DFT results

CuZnFe₄O₈ (R3m, No. 160) | HSE06 | calculated Eg: 2.0 eV
BaSnSiSe4 (P21/m) | r²SCAN+rVV10 | valence-band separation Ev1 − Ev2: 0.00 eV
YTa₃Se₆ (P6₃22, No. 182) | r2SCAN | energy above the hull (EAH): 0.0 meV atom⁻¹ | cohesive energy: 5.55 eV atom⁻¹ | ρ_calc: 8.11 g/cm3 | formation enthalpy with spin-orbit coupling: -1.224 eV atom⁻¹
Y₂Mn₄Al₃C₃ (C2/c, No. 15) | r2SCAN | orbital-resolved DOS at EF for Y 4d (eV⁻¹ per Y atom): 0.46 | orbital-resolved DOS at EF for Mn 3d (eV⁻¹ per Mn atom): 0.76 | orbital-resolved DOS at EF for Al 3p (eV⁻¹ per Al atom): 0.23 | orbital-resolved DOS at EF for C 2p (eV⁻¹ per C atom): 0.24
K₃LiZr₃S₈ (R3̄m, No. 166) | r2SCAN | enthalpy of formation: -1.7 eV atom⁻¹
BaCa3S4 (P4/mmm) | r²SCAN+rVV10 shifted to the HSE06 gap | direct absorption edge (α = 1 μm⁻¹): 3.22 eV | calculated E_onset − Eg: 0.07 eV | direct absorption edge (α = 10 μm⁻¹): 4.27 eV | linear absorption coefficient (direct transitions, 589 nm): 0.00 per μm | ideal solar cell efficiency for a 0.5 μm thick absorber with direct absorption only: 2.6 %
W3GaAl3Ge2 (C2) | r2SCAN | enthalpy of formation: -0.1 eV atom⁻¹
NaNpTiO₅ (C2/c, No. 15) | r2SCAN | electron effective mass at 3° from the c axis: 1.6 m_0 | me* (3° from a*): 15 m_0 | effective electron mass in the b direction: 23 m_0
Ag5Zn5Ga2 (C2/m) | r2SCAN | real part of the dielectric constant at a wavelength of 633 nm: -26 | imaginary part of the relative permittivity at 633 nm: 20
Sr₂Au₃Zn₄In (P4̄m2, No. 115) | r2SCAN | single-crystal elastic constant C11: 91.0 GPa | single-crystal elastic constant C12: 45.4 GPa | single-crystal elastic constant C13: 62.6 GPa | single-crystal elastic constant C33: 103 GPa | single-crystal elastic constant C44: 25.5 GPa | single-crystal elastic constant C66: 16.3 GPa
YAg2Ga (P63/mmc) | r2SCAN | optical reflectivity R at 450 nm: 46 % | optical reflectivity R at 550 nm: 45 % | optical reflectivity R at 633 nm: 41 % | optical reflectivity R at 650 nm: 38 %
Ru₃S₈ (R3̄, No. 148) | r2SCAN | enthalpy of formation: -0.5 eV atom⁻¹
Mn₃Fe₁₃ (Amm2, No. 38) | r2SCAN | magnetic moment per atom: 2.3 μ_B/atom
MgAl₂O₄ (R3m, No. 160) | r2SCAN | electron effective mass m*: 0.59 m_0
ScPd5Au2 (Pbam) | r2SCAN | interband ε2 at 3 eV: 15 | interband ε2 at 5 eV: 5.7
BaFe(AsO₄)₂ (C2, No. 5) | HSE06 | calculated minimum direct energy gap: 2.25 eV